Calculated properties

At the PBE level, NbW (R-3m) (remark: doubtful: it includes the strain energy of another functional's geometry) shows a ΔE relative to Cmmm of 460.0 meV atom⁻¹. According to PW91, VW (R-3m) (remark: doubtful: it includes the strain energy of another functional's geometry) has a ΔE relative to Cmmm of 355.9 meV atom⁻¹. According to PET-OMat-S (machine-learned potential), B2 TaW has a ΔE relative to Cmmm of -29.81 meV atom⁻¹. According to PBE, tetragonal tantalum oxide (Ta₂O₅) (#139) has a ΔE relative to Cmmm of 116.1 meV atom⁻¹. According to PBEsol, HfSi (Cmmm) (started as Amm2) (remark: doubtful: it includes the strain energy of another functional's geometry) has a ΔE relative to Cmmm of 0.11 meV atom⁻¹. According to r2SCAN, hexagonal Mn-Fe compound MnFe₃ (#187) (remark: doubtful) has a ΔE relative to Cmmm of -82.62 meV atom⁻¹. At the MACE-MPA-0 (machine-learned potential) level, rhombohedral Mo-Mn compound MoMn (#166) (remark: not the ground state) shows a ΔE relative to Cmmm of 212.7 meV atom⁻¹. At the PBE level, monoclinic Nb1 O4 Sb1 (#14) (remark: doubtful: it includes the strain energy of another functional's geometry) shows a ΔE relative to Cmmm of -152.1 meV atom⁻¹. According to PBE+D2, VSi (Amm2) (remark: doubtful: it includes the strain energy of another functional's geometry) has a ΔE relative to Cmmm of -40.95 meV atom⁻¹. According to PBE, rhombohedral Ru-Cu compound RuCu (#166) (remark: doubtful: it includes the strain energy of another functional's geometry) has a ΔE relative to Cmmm of -101.6 meV atom⁻¹. According to MEAM (force field), B2 CoFe (#221) has a ΔE relative to Cmmm of -40.33 meV atom⁻¹. At the WC level, cubic Ag-Zr compound AgZr₂ (#227) (remark: doubtful: it includes the strain energy of another functional's geometry) shows a ΔE relative to Cmmm of -2.46 meV atom⁻¹.